the mean of r²SCAN and BEEF-vdW gives oxygen on a monolayer of Pd on Ru(0001), after 30 L of O2 at 200 K a differential adsorption energy of atomic oxygen at the coverage reached of -0.77 eV and an average adsorption energy E_ads per oxygen adatom of -0.76 eV.
BEEF-vdW (VASP) predicts that atomic oxygen on the Os(0001) surface following a 30 L O2 exposure at 400 K has a differential adsorption energy of atomic oxygen at the coverage reached of -1.65 eV and an average adsorption energy E_ads per oxygen adatom of -2.05 eV.